The reaction NH3(g) → N(surface) + 3/2 H2(g) on N-covered NiAl(110) at a coverage of 13.0 N atoms/nm², starting from the clean surface (surface unit cell of 0.92 nm²) was studied in rev-vdW-DF2//r2SCAN+rVV10 (remark: r2SCAN+rVV10 missed its lab check; a rebuilt layer, which a real surface needn't reach), where its mean reaction energy (from zero up to this coverage) equals 0.26 eV. Within transition-state theory on r2SCAN+rVV10, acetylacetone (enol) adsorbed on amorphous MoO₃ surface bearing 4.1 OH groups per square nanometer, a model of the native oxide on Mo metal (in-plane cell area 1.46 nm², pressure of the gas 10 Pa) (remark: not checked against measurements; a structure isn't fully relaxed; one patch of a glass that a learned potential made) is found to have a log10 of the equilibrium fractional coverage by the intact molecule, ignoring reactions (250 °C) of -4.7. A Ru-on-Zr substitution in m-ZrO₂ (charge -2, atom: Zr with 7 O at 1.97 to 2.29 Å, 3.9 Å from the defect) was studied in HSE06 ΔSCF on r2SCAN geometries (remark: such values missed their lab check, which had only other elements), where its core-level Zr 3d binding-energy shift (relative to the perfect crystal) equals -0.80 eV. Li-Nb co-doped wurtzite GaN with 12.5% Li and 12.5% Nb on the cation sites (no applied stress, one SQS realization with cell contents Ga₃₆Li₆Nb₆N₄₈) was studied in PBEsol (remark: not checked against measurements), where its lattice constant a equals 3.250 Å and its lattice constant c equals 5.099 Å. Interstitial N paired with Ti substituting for Mo in Mo (#229) (108 atoms in the defect-free supercell) was studied in PBEsol on rescaled r2SCAN geometries (remark: not checked against measurements; the interaction reaches far, so further shells and periodic images may matter), where its binding energy (of the most stable configuration found, positive if they attract) equals 0.556 eV. a single Ru adatom on bare GaN(10-10) was studied in transition-state theory on r2SCAN+rVV10 (remark: this method missed its lab check on barriers), where its rate per path of hopping in the second easiest direction (25 °C) equals 7.1e-06 s⁻¹, its rate per path of hopping in the second easiest direction (100 °C) equals 0.023 s⁻¹, its rate per path of hopping in the second easiest direction (250 °C) equals 240 s⁻¹ and its rate per path of hopping in the second easiest direction (400 °C) equals 40000 s⁻¹. the aqueous reaction Si(OH)₃-N(SiH₃)₂ + HF + HCl (Si–N cleavage, silicon nitride cluster model) (3 additional explicit water molecules, 1 M preassociated etchant, associative pathway) was studied in PBE0-D3(BJ)/SMD//B3LYP-D4 (remark: this method missed its lab check; the change with temperature is unreliable; ωB97M-V's Si-N barriers are far below those from measured etch rates), where its log10 of the Eyring rate per bond in s⁻¹ (80 °C, 1 mol/L of preassociated etchant) equals 2.8. Within ωB97M-V//ωB97X-D3(BJ), the process SnF₃I(g) + e⁻ → SnF₂I(g) + F⁺(g) + 2e⁻ (remark: not checked against measurements) is found to have a thermochemical threshold energy at 0 K of 21.94 eV. Within ωB97M-V//ωB97X-D3(BJ), the dissociation of SiH₃OO into SiH₃O and O in the gas phase (parent molecule: silylperoxyl radical) (remark: not checked against measurements) is found to have a bond dissociation energy at 0 K of 2.69 eV. Within LC-ωPBE-D3(BJ)/SMD//B3LYP-D4, HF₂⁻ attack on a Hf(OH)₃-OHf(OH)₃ cluster representing HfO₂ with Hf–O bond rupture in aqueous medium (3 extra explicit H2O, [etchant] = 1 M, incoming ligand coordinates to the metal first) (remark: this method missed its lab check; the change with temperature is unreliable; the metal has fewer neighbors than in many solids, so may react far more easily than its film; the metal may hold too few waters; ωB97M-V's barriers on metals are below measured ones; forms with a further bridge, which can be much lower, were left out) is found to have a log10 of the Eyring rate per bond in s⁻¹ (80 °C, 1 mol/L of etchant) of 5.7. A Cr-on-Sn substitution in α-SnO (#129) was studied in r2SCAN+rVV10 with HSE06 band edges (remark: a further charge may be stable; this method missed its lab check), where its only stable charge equals 0.00 e. Within r2SCAN, a Zn atom (bonded to 4 O; 3.28 Å from the defect) at an O vacancy holding two H (charge 0; as two H on metals; the missing O was bonded to 1 In and 3 Zn; nearest metals Zn at 2.0 Å, Zn at 2.1 Å, In at 2.4 Å, Zn at 2.6 Å and Zn at 2.6 Å) in amorphous indium zinc oxide with an atomic In:Zn ratio of 1:5 (remark: not checked against measurements; a learned potential made the glass; with the core hole its sign may differ) is found to have an initial-state Zn 1s binding-energy shift (relative to its element's mean in the defect-free film) of -0.23 eV and an initial-state Zn 1s binding-energy shift (relative to the same atom without the defect) of -0.14 eV.